{"formula": "amorphous indium gallium zinc oxide with an atomic ratio of In:Ga:Zn = 4:1:1", "case": "hydroxyl's O at interstitial H (charge +1)", "xc": "LAK with a full core hole on r2SCAN geometries", "remark": "such values missed their lab check; a learned potential made the glass; some sites aren't minima in HSE06; some sites include a lasting rearrangement of the glass", "mean O K-edge XAS centroid shift for the 6 sites bonded to 2 In and 1 Zn, relative to the same atom in the defect-free structure [eV]": 1.03, "centroid shift of the O K-edge X-ray absorption, same atom with versus without the defect, mean over 11 sites bonded to 3 In [eV]": 1.00}
{"formula": "Pca2₁ HfO2 with Al on 6.25% and Mo on 3.12% of the cation sites", "case": "stress-free, one quasi-random Hf29Al2MoO64 cell, lowest unconstrained path found for polarization reversal in 32 formula units", "xc": "GGA-PBEsol", "remark": "not checked against measurements; the saddle is unconfirmed", "switching barrier Eb [meV per formula unit]": 35.8}
{"formula": "C dangling bond (backed by three Si, a C adatom on the hollow site) with added H near the interface of SiO2 on the polar faces of 4H-SiC (model 3)", "case": "0.4 Å into the amorphous SiO2 from interface 1, the Si face, (0001), of 4H-SiC against SiO2", "xc": "HISS", "remark": "one site in one model; a lower structure may be missing; the same calculation in HSE06 missed its lab check", "binding energy of H relative to a free H atom (positive if bound), charge state 0 before and after binding [eV]": 4.75, "binding energy of H relative to a free H atom (positive if bound), charge state -1 before and after binding [eV]": 3.42, "E_bind relative to an isolated H atom (Fermi energy at the 4H-SiC VBM, positive for exothermic binding) [eV]": 4.45, "H binding energy Eb (free-atom reference, positive if bound, EF at 4H-SiC midgap) [eV]": 4.75, "binding energy with respect to free atomic hydrogen for a Fermi level at the 4H-SiC conduction-band edge (positive means favourable) [eV]": 3.68}
{"formula": "bare Ti(0001)", "case": "C atom (in C5H7O; bonded to 2 C and O, and to 2 Ti of the surface) of reacted acetylacetone (enol) (split into C5H7O (on Ti), O (on Ti) and H (on Ti)), coverage 0.84 per nm²", "xc": "r2SCAN ΔSCF on r2SCAN+rVV10 geometries", "remark": "its lab check passed, but had no case like this; other products may be lower", "C 1s core-level binding energy relative to EF (calibrated against one experimental peak) [eV]": 285.49}
{"formula": "polar orthorhombic (Pca21) ZrO2 with Ga on 3.12% of the cation sites and V on 3.12% of the cation sites", "case": "stress-free, one quasi-random Zr30GaVO64 cell, uniform polarization reversal with the polar and spacer layers swapping roles", "xc": "r2SCAN+rVV10", "remark": "this method missed its lab check; real films switch at far lower fields", "intrinsic coercive field from max. dE/dP along the path, forward switching [MV/cm]": 6.2, "backward-switching intrinsic Ec, from the steepest gradient of the energy–polarization path [MV/cm]": 6.4}
{"formula": "baddeleyite-type HfO2", "case": "Ba–Cu defect pair (Ba_Hf–Cu_i), charge 0, spin 1/2, about C1 symmetry, nucleus: Ba with 7 O at 2.35 to 2.62 Å, part of the defect, 3.13 Å from the atom with the most spin", "xc": "r2SCAN on HSE06 geometries", "atomic spin population (Voronoi partitioning) [electrons]": -0.001}
{"formula": "one adsorbed Al atom on the bare (110) surface of RuO2", "xc": "transition-state theory on r2SCAN+rVV10 with rev-vdW-DF2's prefactor", "remark": "this method missed its lab check on barriers; the slab's magnetism may be an artefact", "k_hop,2 per path, second-easiest direction (T = 25 °C) [s⁻¹]": 2.8e-17, "k_hop,2 per path, second-easiest direction (T = 100 °C) [s⁻¹]": 2.7e-11, "k_hop,2 per path, second-easiest direction (T = 250 °C) [s⁻¹]": 0.00018, "k_hop,2 per path, second-easiest direction (T = 400 °C) [s⁻¹]": 1.1}
{"formula": "a-Al2O3/a-SiO2 stack", "case": "O atom (bonded to 3 Al at 1.77 to 1.88 Å; 2.3 Å from the defect's centre; 3.7 Å into the amorphous Al2O3 from the interface) at interstitial H (charge -1; 2.2 Å into the amorphous Al2O3 from the interface) in a stack", "xc": "PBEsol ΔSCF on HSE06 geometries", "remark": "atoms' shifts narrowly missed their lab check; one small model of the interface; includes a wider rearrangement of the stack", "core-level shift (CLS) of O 1s from its mean binding energy inside the pristine (defect-free) amorphous Al2O3 [eV]": -0.27, "ΔBE(O 1s), final-state component, w.r.t. avg. BE inside defect-free a-Al2O3 [eV]": -0.03}
{"formula": "gaseous methanethiol (MeSH)", "case": "S atom (bonded to H and C), isolated molecule", "xc": "CCSD(T) with a fixed core hole on r2SCAN+rVV10 geometries", "S 2p3/2 CLS relative to S coordinated to 2 H in an isolated H2S molecule [eV]": -0.71}
{"formula": "amorphous In-Zn oxide (In:Zn = 1:2)", "case": "O atom (neighbours Zn at 1.99 Å (which has 4 O), Zn at 2.01 Å (4 O), Zn at 2.01 Å (4 O), In at 2.08 Å (4 O); 2.63 Å from the defect) at an O vacancy (charge 0; the missing O was bonded to 2 In and 1 Zn; nearest metals In at 1.6 Å, Zn at 1.6 Å, In at 2.1 Å, Zn at 2.9 Å and Zn at 3.2 Å)", "xc": "LAK ΔSCF on r2SCAN geometries", "remark": "not checked against measurements; a learned potential made the glass", "core-electron binding energy shift ΔCEBE of O 1s from the O mean in the defect-free film [eV]": -0.11}
{"formula": "solid Co(hfac)2(H2O)2", "case": "molecular crystal, space group C2/c, 2 formula units per primitive cell", "xc": "PBE0-D4//rev-vdW-DF2", "remark": "the same calculation in rev-vdW-DF2 missed its lab check on differences between like compounds; the crystal has an imaginary mode", "E_sub (no ZPE or thermal corrections) [kJ/mol]": 160.8, "enthalpy of sublimation at 298 K [kJ/mol]": 154.6, "D4 dispersion contribution to the static sublimation energy [kJ/mol]": 108.1}
{"formula": "gaseous TeCl(NEt2)", "case": "name: chloro(diethylamido)tellurium", "xc": "G0W0@ωB97X-D3(BJ)//ωB97X-D3(BJ)", "remark": "not checked against measurements", "EB of occupied level 20 (numbered from the HOMO, degenerate levels grouped) [eV]": 28.1}
{"formula": "bare α-Al2O3(1-102)", "case": "etch step *Al + *OH + HF(g) → *Al-F + H2O(g) (HF turning OH into H2O; once the site has reacted with 1 HF), 1.22 nm² cell", "xc": "RPBE//r2SCAN+rVV10", "remark": "not checked against measurements", "energy change on adsorption of the intact reactant (negative if bound) [eV]": -0.84, "reaction energy from separated reactants to separated products [eV]": 1.02, "E(adsorbed products) − E(separated reactants) [eV]": -0.31}
{"formula": "In2O3 with an amorphous structure", "case": "O atom (bonded to 5 In at 2.16 to 2.53 Å), defect-free, quenched sample 5", "xc": "LAK on r2SCAN geometries", "remark": "such values missed their lab check; a learned potential made the glass", "¹⁷O quadrupole coupling constant (C_Q) [MHz]": -1.48}
{"formula": "clean (0001) surface of β-Si3N4", "case": "F atom (in C4F5; bonded to C; F-C 1.36 Å) of reacted octafluorocyclobutane (split into C4F5 (on N and Si) and 3 × F (on Si)), coverage 0.67 per nm²", "xc": "HSE06 ΔSCF on r2SCAN+rVV10 geometries", "remark": "not checked against measurements; the surface is metastable, as it has a lower form; other products may be lower", "F 1s core-level shift (CLS) from the line of F bound to C in gas-phase C4F8 [eV]": -2.46}
{"formula": "As1 Ga1", "case": "As–O defect pair (AsGa–OAs), charge 0, spin 1/2, about C3v symmetry, nucleus: As with 3 Ga at 2.45 to 2.48 Å and 1 As at 2.49 Å, 2.49 Å from the atom with the most spin, mean of 3 alike", "xc": "PBEsol on HSE06 geometries", "remark": "this charge is never the stable one; the cell is far too small for this state; the isotropic part lacks core polarization; in a test radical the isotropic part was over 25% off the all-electron value", "isotropic hyperfine coupling to arsenic-75 [MHz]": 104, "axial component T of the As-75 hyperfine tensor (A∥ = a_iso + 2T) [MHz]": 5.33}
{"formula": "clean NiAl(110)", "case": "Ta atom (in a molecule with no bond to the surface; bonded to 5 N) of intact adsorbed Ta(NMe2)5, coverage 1.08 per nm²", "xc": "RPBE ΔSCF on r2SCAN+rVV10 geometries", "remark": "not checked against measurements; a charge-transfer final state, so the main line may lie higher; less sure for a transition metal in a compound", "core-level Ta 4f7/2 binding-energy shift (relative to Ta bonded to 5 N in gaseous Ta(NMe2)5, after adding the adsorbate-free surface's work function) [eV]": -0.38}
{"formula": "wurtzite AlN", "sg": "P63mc", "case": "Mo on Al's site, charge 0, spin 1/2, about Cs symmetry, nucleus: Al with 4 N at 1.86 to 1.90 Å, 3.23 Å from the atom with the most spin, mean of 2 alike", "xc": "HSE", "remark": "the ground state is unsure", "²⁷Al CQ [MHz]": -1.77, "η_EFG": 0.77, "atomic spin population (Voronoi partitioning) [electrons]": 0.001, "l = 0 projected spin population in the atom's PAW sphere [electrons]": 0.001, "atomic p spin population ρp (PAW sphere) [electrons]": 0.001}
{"formula": "Pt", "sg": "Fm-3m", "case": "step running along the [010] direction on the (100) facet, unreconstructed, one layer high", "xc": "GGA-PBEsol", "remark": "not checked against measurements; fitted to a few narrow terraces", "A in the step energy per length β(w) = β0 + A/w² (w = terrace width) [meV Å]": 488}
{"formula": "reaction SiH3CH3* → SiH2CH3* + H* on Ni-terminated δ-Ni2Si(100) (axes b < a < c) precovered with 13.4 Si per nm²", "case": "1.05 nm² cell", "xc": "harmonic transition-state theory on RPBE//rev-vdW-DF2", "remark": "the surface itself rearranges", "log10 of the reverse rate constant in s⁻¹ at 300 °C, per site at unit coverages": -4.3, "log10 of the reaction probability per gas-surface collision at 300 °C": -10.6}
{"formula": "amorphous indium gallium zinc oxide with an atomic ratio of In:Ga:Zn = 1:2:1", "case": "In atom (bonded to 5 O; 2.73 Å from the defect) at an O vacancy holding two H (charge +2; as one H on metal and a hydroxyl; the missing O was bonded to 2 In, 1 Ga and 1 Zn; nearest metals Zn at 2.0 Å, In at 2.2 Å, In at 2.3 Å, Ga at 2.5 Å and In at 3.4 Å)", "xc": "r²SCAN", "remark": "not checked against measurements; a learned potential made the glass; without the cell's charged background, about 0.2 eV higher per unit of positive charge; with the core hole its sign may differ", "In 1s binding energy shift in the initial-state approximation, relative to the In mean in the pristine film [eV]": 0.68, "In 1s binding energy shift in the initial-state approximation, relative to the same atom without the defect [eV]": 0.54}
{"formula": "aqueous cleavage of the Si-O bond of Si(OH)3-OGe(OH)3 (a cluster model of SiGe's oxide) by HF2⁻ with NH4⁺", "case": "3 further explicit waters, etchant at 1 mol/L, its parts already together, associative path", "xc": "LC-ωPBE-D3(BJ)/SMD//B3LYP-D4", "remark": "this method missed its lab check", "effective activation Gibbs energy at 25 °C (maximum rise above the lowest preceding minimum, reactants included) [kJ/mol]": 47.4, "base-10 logarithm of the per-bond Eyring rate in s⁻¹ at 25 °C and a pre-associated etchant concentration of 1 mol L⁻¹": 4.5}
{"formula": "dissociation step *HCOOH → *HCO + *OH on F/Mo(321) with 10.8 F atoms per nm² already on the surface", "case": "1.11 nm² cell", "xc": "rev-vdW-DF2", "remark": "this method missed its lab check on clean surfaces' barriers; the layer rearranges into a higher form than its reference, and a lower one may exist", "reverse barrier referenced to the products adsorbed separately [eV]": 1.40}
{"formula": "a Ge dangling bond (backed by two Si and one Ge) near the interface of SiO2 on relaxed Si0.5Ge0.5(001)", "case": "0.9 Å into the Si0.5Ge0.5 from interface 1, total charge 0, reaction: Ge• + HCl → Ge-Cl + H", "xc": "HSE", "remark": "one path at one site in one model; the released atom ends up bonded, not free; an end point may not be fully relaxed; the path dips below its start; the path dips below its end; the products have a lower arrangement; not checked against measurements", "energy difference between final and initial states, E_f − Ei [eV]": -0.26}
{"formula": "N on Si's site with added H near the interface of SiO2 on Si0.75Ge0.25(001) strained to Si", "case": "8.1 Å into the Si0.75Ge0.25 from interface 1", "xc": "HSE", "remark": "one site in one model; not checked against measurements", "binding energy of H relative to a free H atom (positive if bound), charge state +1 before and after binding [eV]": 2.22}
{"formula": "bare rutile GeO2(110)", "case": "ordered monolayer of the alcohol C18H38O (R-OH → RO* + H*, R = octadecyl, H* on a surface anion), 2.8 molecules per nm², 1 per cell", "xc": "rev-vdW-DF2", "remark": "sensitive to the slab's thickness", "no. of gauche bonds in tails [per cell]": 0, "mean molecule–substrate bond count [per molecule]": 1, "molecule–substrate bond length d(O–Ge) [Å]": 1.86}
{"formula": "gaseous Ga2(C11H23NO3)2(Me)2 in the saturated vapor over solid Ga2(C11H23NO3)2(Me)2 (C11H23NO3 has SMILES COCCN(CC(C)(C)[O-])CC(C)(C)[O-])", "case": "molecular crystal, space group P-1, 1 formula unit per primitive cell, hypothetical packing copied from the Al analogue", "xc": "rev-vdW-DF2", "remark": "this method missed its lab check on differences between like compounds; melting and decomposition are ignored; this method overstates metal-organics' vapor pressures, on average over tenfold; this functional's sublimation energies depend on the pseudopotentials", "mole fraction at T(P_vap = 1 Torr)": 0.21}
{"formula": "polar orthorhombic (Pca21) HfO2 with N on 1.56% of the anion sites and F on 1.56% of the anion sites", "case": "stress-free, Hf32O62NF cell, uniform polarization reversal with the polar and spacer layers swapping roles", "xc": "r2SCAN+rVV10", "remark": "not checked against measurements; another path to the same state is lower", "switching barrier Eb [meV per formula unit]": 102.9}
{"formula": "Co-on-Ru substitutional defect at a CsCl-type RuAl Σ5 (210)[001] symmetric tilt CSL boundary", "case": "2.51 solute atoms per nm²", "xc": "r²SCAN", "shortest Co–Al interatomic distance [Å]": 2.40, "shortest Co–Ru interatomic distance [Å]": 2.48, "nearest-neighbour Co–Co spacing (minimum) [Å]": 2.98, "extra boundary-normal displacement of the grains compared with the clean boundary (positive = expansion) [Å]": -0.06, "cobalt solute magnetic moment [Bohr magnetons]": 2.13}
{"formula": "InGaZnO4 (R3m) with Te on 11.1% of the Ga sites (1.4×10²¹ cm⁻³)", "case": "crystal with Ga and Zn in separate layers, periodic array of neutral dopants, at the undoped r2SCAN lattice, site symmetry m, no spin-orbit coupling", "xc": "LAK on r2SCAN geometries", "remark": "not checked against measurements; another form is close in energy, and other methods may prefer it; the conduction band edge is ill-defined", "doping-induced energy shift of the lowest sublevel of the split minority-spin conduction band minimum [eV]": -1.642, "spectral weight of the lowest minority-spin CBM-derived level [%]": 29, "shift of the second-lowest minority-spin CBM-derived level upon doping [eV]": 0.481, "spectral weight of the second-lowest-energy component of the split conduction band minimum in the minority-spin channel [%]": 66}
{"formula": "clean GaN(10-10) surface", "case": "ordered monolayer of the thiol C11H22S (R-SH → RS* + H*, R = undec-10-enyl, H* on a surface anion), 3.04 molecules per nm², 1 per cell", "xc": "BEEF-vdW on rev-vdW-DF2 geometries", "remark": "this kind of calculation missed its lab check; such changes were mostly too negative", "WF shift vs. uncoated substrate (flat-band vacuum-level step) [eV]": 0.10}
{"formula": "the reaction Rh(acac)(cod)* → Rh(acac)* + cod* on Rh(211) precovered with 4.5 Si per nm²", "case": "1.78 nm² cell, acac: acetylacetonate, cod: 1,5-cyclooctadiene", "xc": "RPBE//rev-vdW-DF2", "remark": "the clean surface was searched harder than the layer; DFT didn't follow the whole path; it binds differently on the clean surface", "difference in gas-referenced transition-state energy between the covered and clean surfaces (covered − clean) [eV]": 0.97}